| crystal | space group | case | method | remark | result |
|---|---|---|---|---|---|
| amorphous gallium-zinc oxide (5:1 Ga:Zn) | - | O atom (neighbours Ga at 1.78 Å (which has 4 O), Zn at 1.95 Å (5 O), Zn at 1.97 Å (4 O); 3.54 Å from the defect) at an O vacancy (charge 0; the missing O was bonded to 3 Ga and 1 Zn; nearest metals Ga at 1.6 Å, Ga at 1.8 Å, Ga at 2.1 Å, Zn at 2.7 Å and Ga at 3.5 Å) | HSE06 ΔSCF on r2SCAN geometries | not checked against measurements; a learned potential made the glass | core-level O 1s binding-energy shift (relative to its element's mean in the defect-free film) -0.91 eV |
| reaction Ru(Me-amd)2(CO)2* → Ru(Me-amd)(CO)2* + Me-amd* on Ru(0001) precovered with 10.1 H per nm² | - | 1.59 nm² cell, Me-amd: N,N'-dimethylacetamidinate | harmonic transition-state theory on r2SCAN+rVV10//rev-vdW-DF2 | the same calculation in rev-vdW-DF2 missed its lab check on clean surfaces' barriers; the search may have missed a lower arrangement of the layer; may be too fast, as any rise to the separated fragments isn't counted | log10 of the forward rate constant in s⁻¹ (200 °C) 9.4; log10 of the forward rate constant in s⁻¹ (300 °C) 10.2; log10 of the forward rate constant in s⁻¹ (400 °C) 10.8 |
| α-quartz SiO2 | - | C–K defect pair (C_O–K_i), charge 0, spin 1/2, about C1 symmetry, nucleus: K with 8 O at 2.48 to 3.01 Å, part of the defect, 4.96 Å from the atom with the most spin | PBEsol on HSE06 geometries | the sign means little, as η is near 1 | quadrupole coupling eQVzz/h of ³⁹K 4.30 MHz |
| fluorinated monoclinic HfO2(-111) with a surface F density of 18.3 × 10¹⁴ cm⁻² | - | surface Hf atom (bonded to 4 F and 4 O; 2.2 Å below the adsorbate-free surface's top heavy atom; one of 2 alike) beside intact adsorbed CoCp(CO)2, surface coverage 0.76 nm⁻² | r2SCAN ΔSCF on r2SCAN+rVV10 geometries | its lab check passed, but had no case like this; the surface is metastable, as it has a lower form; a bond of the surface opens; less sure, as electrons probably drifted into a level that the hole pulls down; less sure for a transition metal in a compound | core-level Hf 4f7/2 binding-energy shift (relative to the substrate's own line) 0.95 eV; final-state (screening) part of the Hf 4f7/2 shift (relative to the substrate's own line) 0.35 eV |
| amorphous indium gallium zinc oxide with an atomic ratio of In:Ga:Zn = 1:2:1 | - | Ga atom (bonded to 5 O at 1.88 to 2.02 Å), quenched structure 8, no defects | DFT (r2SCAN) | such values missed their lab check; a learned potential made the glass | quadrupole coupling C_Q of ⁷¹Ga -15.0 MHz; field-gradient asymmetry η 0.75 |
| reaction Ir(cod)(Cp)* + H* → Ir(cod)* + CpH* on Ir(211) | - | cod: 1,5-cyclooctadiene | harmonic transition-state theory on r2SCAN+rVV10//rev-vdW-DF2 | the same calculation in rev-vdW-DF2 missed its lab check on barriers; an adsorbate's ring lies on the surface, and has nearly left its metal; the saddle is only one stage's, and another may be higher; the barrier may be far too high, as the path may not begin at the reactant's lowest pose; DFT didn't follow the whole path | log10 of the forward rate constant in s⁻¹ (200 °C, per site at unit coverages) -20.2; log10 of the forward rate constant in s⁻¹ (300 °C, per site at unit coverages) -14.4; log10 of the forward rate constant in s⁻¹ (400 °C, per site at unit coverages) -10.2 |
| wurtzite GaN | - | Ca–F defect pair (Ca_Ga–F_i), charge -1, spin 1/2, about C1 symmetry, nucleus: Ga with 4 N at 1.93 to 1.97 Å, 1.97 Å from the atom with the most spin | r2SCAN on HSE06 geometries | the isotropic part lacks core polarization; in a test radical the isotropic part was over 25% off the all-electron value | isotropic ⁶⁹Ga hyperfine coupling a -75.4 MHz; axial ⁶⁹Ga hyperfine coupling b (A∥ = a + 2b) -2.42 MHz |
| amorphous Al2O3 on monolayer MoS2 | - | S atom (bonded to 3 Mo at 2.35 to 2.36 Å; 3.1 Å from the defect's centre; 1.5 Å into the monolayer MoS2 from the other interface) at an S vacancy (charge +1; spin moment 1 μB; 1.6 Å into the monolayer MoS2 from the interface) in a stack | HSE06 ΔSCF on HSE06+D3(BJ) geometries | atoms' shifts narrowly missed their lab check; one small model of the interface; the mean of any spin-split line; includes a move of the unpaired electrons, which photoemission may not show | core-level S 2p binding-energy shift (relative to the mean line inside the monolayer MoS2 without the defect) 0.41 eV |
| bulk InP (F-43m) in which 1.56% of the indium sites are occupied by yttrium (impurity density 3.1×10²⁰ cm⁻³) | - | periodically repeated neutral impurity, at the pure host's r2SCAN+rVV10 lattice constants, SOC not included | LAK on r2SCAN geometries | the same calculation in HSE06 missed its lab check | calculated change in the band gap on doping (between the host-like band edges) 0.052 eV |
| monoclinic ZrO2 | P21/c | Ti–O defect pair (Ti_Zr–O_i), most favourable atomic arrangement for each defect charge | hybrid DFT (HSE06) | the supercell may bias an open shell's anisotropy; not checked against measurements | change in formation energy at a hydrostatic volume change of -1.5% (charge +1, Fermi level at the valence band top) 36 meV; change in formation energy at a hydrostatic volume change of +1.5% (charge +1, Fermi level at the valence band top) -32 meV; change in formation energy at -2% biaxial strain in the (001) plane (charge +1, Fermi level at the valence band top) -229 meV; change in formation energy at +2% biaxial strain in the (001) plane (charge +1, Fermi level at the valence band top) 127 meV; change in formation energy at -1% strain under uniaxial stress along [100] (charge +1, Fermi level at the valence band top) -6 meV; change in formation energy at +1% strain under uniaxial stress along [100] (charge +1, Fermi level at the valence band top) 14 meV |
| one Cl atom on free-standing graphene with a divacancy whose 4 rim atoms each carry one H | - | - | transition-state theory on RPBE-D3(0) on r2SCAN+rVV10 geometries | not checked against measurements; the atom probably desorbs more easily than it passes; rough, by a factor of ten or more; no tunnelling | log10 of the rate of crossing the barrier through the sheet in s⁻¹ (from where it lands, 25 °C) -51.4; log10 of the rate of crossing the barrier through the sheet in s⁻¹ (from where it lands, 400 °C) -16.1 |
| reaction Co(tmeda)Cl2(g) + SiH4(g) → Co(s) + CH3N(CH3)CHCHN(CH3)CH3(g) + SiCl2(g) + 3 H2(g) | - | tmeda: tetramethylethylenediamine | optB88-vdW//rev-vdW-DF2 | this method missed its lab check, putting depositions too far uphill | electronic reaction energy 1.67 eV; reaction free energy with each gas at 1 bar (200 °C) -0.68 eV; reaction free energy with each gas at 1 bar (300 °C) -1.09 eV; reaction free energy with each gas at 1 bar (400 °C) -1.50 eV |
| Ag | Fm-3m | Ga_Ag at the 1/2⟨110⟩ edge dislocation, b = 1/2⟨110⟩, line direction ⟨112⟩, slip plane (111), defect spacing of 9.9 Å along the line | DFT (PBEsol) | - | distance from Ga to its nearest atom (in the bulk) 2.85 Å; Löwdin charge of Ga (in the bulk) -1.29 e |
| gaseous CoF2(NH2) | - | name: amidodifluorocobalt | G0W0@ωB97X-D3(BJ)//ωB97X-D3(BJ) | not checked against measurements | binding energy of occupied level 7 (counted from the highest, with levels of like energy grouped) 13.7 eV; binding energy of occupied level 8 (counted from the highest, with levels of like energy grouped) 13.8 eV; binding energy of occupied level 9 (counted from the highest, with levels of like energy grouped) 14.1 eV; binding energy of occupied level 10 (counted from the highest, with levels of like energy grouped) 14.2 eV; binding energy of occupied level 11 (counted from the highest, with levels of like energy grouped) 14.6 eV; binding energy of occupied level 12 (counted from the highest, with levels of like energy grouped) 14.9 eV |
| B3 AlAs | - | Sn–vacancy pair moving on the Al sublattice, path: the lowest for long-range travel, charge -2 | hybrid DFT (HSE06) | not checked against measurements | migration barrier 1.96 eV |
| amorphous In-Zn oxide (In:Zn = 5:1) | - | O atom (bonded to 3 In and 1 Zn; 3.04 Å from the defect) at interstitial H (charge -1; as H on metal; nearest metals In at 1.7 Å, In at 1.8 Å, In at 2.7 Å, Zn at 3.4 Å and Zn at 3.6 Å) | LAK on r2SCAN geometries | such values missed their lab check; a learned potential made the glass; usually not the lowest form at this charge | quadrupole coupling C_Q of ¹⁷O -2.26 MHz |
| SiHCl3(ads) on (Co,Si)-terminated CoSi(100) with CO(ads) already present at 3.4 nm⁻² | - | supercell area of 1.17 nm² | r2SCAN+rVV10//rev-vdW-DF2 | the same calculation in rev-vdW-DF2 missed its lab check on clean surfaces; an adsorbed state may be short-lived; the slab's lower magnetic state isn't used | adsorption energy (negative if bound) -1.67 eV |
| amorphous indium gallium zinc oxide with an atomic ratio of In:Ga:Zn = 5:1:3 | - | O atom (neighbours Zn at 1.98 Å (which has 4 O), In at 2.19 Å (5 O), In at 2.30 Å (4 O), In at 2.34 Å (6 O); 3.65 Å from the defect) at an O vacancy (charge 0; the missing O was bonded to 2 In and 2 Zn; nearest metals Zn at 1.5 Å, In at 1.9 Å, In at 2.0 Å, Zn at 2.9 Å and Zn at 3.5 Å), broadened by 1 eV, energy scale aligned to the experimental peak of ZnO | r2SCAN with half a core hole | such values missed their lab check; a learned potential made the glass; the structure isn't a minimum in HSE06 | onset of the O K-edge absorption (where the cross-section reaches 0.25 Mb) 530.85 eV; centroid of the O K-edge absorption (over 528 to 548 eV) 538.00 eV; peak energy of the O K-edge absorption (1st of 3 peaks) 532.6 eV; peak energy of the O K-edge absorption (2nd of 3 peaks) 536.6 eV; peak energy of the O K-edge absorption (3rd of 3 peaks) 543.2 eV |
| MgAl2O4 spinel | - | substitutional K impurity at the Mg site | hybrid DFT (HSE06) | the carriers may be the host's own; a charge may not be stable; the host's gap may be too narrow; not checked against measurements | transition level above valence band (+2/+1) 0.42 eV; transition level below conduction band (+2/+1) 6.76 eV; transition level above valence band (+1/0) 0.97 eV; transition level below conduction band (+1/0) 6.21 eV |
| polar orthorhombic (Pca21) ZrO2 with Sr on 6.25% of the cation sites and Nb on 12.5% of the cation sites | - | stress-free, one quasi-random Zr26Nb4Sr2O64 cell, uniform polarization reversal with oxygen crossing the cation planes, through Pbcm | HSE06 on r2SCAN+rVV10 geometries | - | calculated band gap (at the transition state) 4.09 eV |
| the reaction AlH(N(CH3)2)* → AlH* + N(CH3)2* on Al/Ru-terminated RuAl(110) | - | - | rev-vdW-DF2 | - | Al-N distance in the transition state (breaking bond) 2.34 Å; magnitude of the transition state's imaginary frequency (rigid slab) 181 cm-1; net Bader charge on the adsorbate in the transition state 0.20 e; zero-point correction to the forward barrier -0.04 eV |
| heavily manganese-doped GaN (P63mc, 2.78% of the gallium replaced, 1.2×10²¹ dopant atoms/cm³) | - | neutral dopants in a periodic supercell, lattice constants fixed at the undoped r2SCAN values, 3m site symmetry, without SOC | TASK on r2SCAN geometries | not checked against measurements; the valence band edge is ill-defined | shift on doping of the lowest level into which the valence band edge splits (majority spin) -0.116 eV; spectral weight of the lowest level into which the valence band edge splits (majority spin) 77 %; shift on doping of the second-lowest level into which the valence band edge splits (majority spin) 1.116 eV; spectral weight of the second-lowest level into which the valence band edge splits (majority spin) 19 % |
| gaseous Ru(Me-amd) | - | name: (N,N'-dimethylacetamidinato)ruthenium | binary-encounter-Bethe (BEB) theory on G0W0 levels//ωB97X-D3(BJ) | not checked against measurements; a ground state's spin is unsure | total electron-impact ionization cross section at 50 eV 24.4 Å²; total electron-impact ionization cross section at 70 eV 25.3 Å²; total electron-impact ionization cross section at 100 eV 24.5 Å²; total electron-impact ionization cross section at 200 eV 19.3 Å²; total electron-impact ionization cross section at 500 eV 11.3 Å²; total electron-impact ionization cross section at 1000 eV 6.87 Å² |
| gas-phase reaction Hf(CH3)2Cp2 + Si(OH)(OSiH3)3 → Hf(CH3)2Cp(OH) + Si(OSiH3)3(cyclo[CHCHCHCHCH]) | - | second reactant: a molecular model of a lone silanol; surface modeled: silica | PBE0-D3(BJ)//ωB97X-D3(BJ) | not checked against measurements | reaction enthalpy at 298 K 97.1 kJ/mol |
| SiO2 (amorphous) on Ga2O3(-201) (β phase) | - | interstitial H (charge -1; 1.1 Å into the β-Ga2O3 from the interface; nearest its centre are H at 0.0 Å, Ga at 1.6 Å and Ga at 2.1 Å) in a stack | PBEsol on HSE06 geometries | atoms' shifts narrowly missed their lab check; one small model of the interface; includes a wider rearrangement of the stack; a lower structure may be missing | initial-state O 1s binding-energy shift caused by the defect (one atom 3.2 Å from the defect's centre, the lower in value of 2 sorts there) -0.30 eV; initial-state O 1s binding-energy shift caused by the defect (one atom 3.2 Å from the defect's centre, the higher in value of 2 sorts there) -0.18 eV; initial-state Si 2p binding-energy shift caused by the defect (one atom 3.2 Å from the defect's centre) -0.61 eV |
| previously adsorbate-free (110) face of rutile-structure SnO2 loaded with 1.6 HBr per square nanometer | - | 1.29 nm² supercell | r2SCAN+rVV10 | sensitive to the slab's thickness | shift of the vacuum level from the unmodified surface (against the potential deep in the slab) -0.09 eV |
| W5Si3 | I4/mcm | W5Si3-type crystal, [001] shear loading on (010), cell otherwise free to relax | DFT (r2SCAN) | - | strain normal to the plane (at 1.4% shear strain) 0.0 %; strain normal to the plane (at 3.5% shear strain) 0.0 %; strain normal to the plane (at 7% shear strain) 0.2 %; strain normal to the plane (at 10.5% shear strain) 0.5 %; strain normal to the plane (at 14% shear strain) 0.8 %; strain normal to the plane (at 17.5% shear strain) 1.1 % |
| Ti2AlN | P63/mmc | Fe diffusion via vacancies, on the Al sublattice, in a pair with one Al vacancy | optB86b-vdW on r2SCAN geometries | not checked against measurements; activation energies built on it missed their lab check | migration barrier (within the (001) plane) 0.77 eV; top of the highest hop in which the guest moves (above the lowest guest-vacancy pair) 0.66 eV |
| solution-phase reaction [TeO(C2H4NO2)(OH)4]⁻ + C2H5NO2 ⇌ [TeO2(C2H4NO2)2(OH)]⁻ + 2 H2O in water | - | ligand, in any protonation state: glycinate | ωB97M-V/SMD//B3LYP-D4 with 12 explicit outer waters plus a DLPNO-CCSD(T) correction found without them | not checked against measurements, and ωB97M-V/SMD's mean absolute error on binding constants is 2.5 log units | log10 of the equilibrium constant at 25 °C -5.9 |
| α-Ga2O3 | R-3c | substitutional C impurity at the O site, charge state -1, 1 unpaired electron, free-carrier scattering neglected, defect concentration 1 × 10²⁰ cm⁻³ | r2SCAN + T-matrix and Boltzmann transport | this method missed its lab check on dopants that give free carriers; leaves out scattering by the defect's spin or reorientation; the change in the bonds probably reaches beyond the atoms calculated | mean phonon-defect scattering rate from the mass change alone (1.5 THz) 0.00068 ns⁻¹; mean phonon-defect scattering rate from the mass change alone (2 THz) 0.0021 ns⁻¹; mean phonon-defect scattering rate from the mass change alone (3 THz) 0.0091 ns⁻¹; mean phonon-defect scattering rate from the mass change alone (4 THz) 0.024 ns⁻¹; mean phonon-defect scattering rate from the mass change alone (6 THz) 0.020 ns⁻¹; mean phonon-defect scattering rate from the mass change alone (8 THz) 0.26 ns⁻¹ |
| diamond-cubic Ge | - | substitutional Ni impurity, defect conc. 1E20/cm³, charge 0 | PBEsol (partly with r2SCAN force constants) + T-matrix and Boltzmann transport | the same calculation in r2SCAN missed its lab check; rough, as its electronic state depends on the k-points; the host's gap nearly or wholly closes in this functional; rough, as an atom is too loosely held to be harmonic; the force constants are rough | reduction of the lattice thermal conductivity at 300 K 67 %; added thermal resistivity at 300 K 41 m K/kW |
| (111)-oriented copper with 6.1 × 10¹⁴ fluorine atoms/cm² added to its bare surface | - | recoil ejection of F from the surface, T = 0 K, cell area A = 0.66 nm², E_recoil = 4.32 eV, outward and ⊥ surface, outermost F bound to 3 substrate Cu atoms, single trajectory | r2SCAN molecular dynamics | - | magnetic moment within the F's atomic spheres (at 8.32 fs) 0.00 μB; magnetic moment within the F's atomic spheres (at 18.15 fs) 0.00 μB; magnetic moment within the F's atomic spheres (at 28.29 fs) 0.00 μB; magnetic moment within the F's atomic spheres (at 43.67 fs) 0.44 μB; magnetic moment within the F's atomic spheres (at 62.07 fs) 0.53 μB |